Computed values

With PBEsol, we obtain for randomly placed Si atoms on Co sites in Co2Si [Pnma] (3.1 per 100 lattice sites, or 5% of the Co sites, begun with parallel moments) a typical distance from Si to the nearest Si of 2.91 Å, a typical distance from Si to the nearest Co of 2.26 Å and a typical distance from Co to the nearest Co of 2.47 Å.